Calculated properties

- ordered Cd$_{0.5}$Zn$_{0.5}$Te in No. 25, +1% biaxial strain in the (001) plane: r²SCAN lowest optical phonon at the zone centre (negative if imaginary) 28.67 cm⁻¹